DFT results

- triclinic Cs₆Bi₄O₉ (P-1, No. 2): DFT (r2SCAN) convex hull distance ΔE_hull 9 meV/atom, cohesive energy per atom 3.50 eV/atom, ρ 6.05 g/cm^3, formation enthalpy with spin-orbit coupling -1.388 eV/atom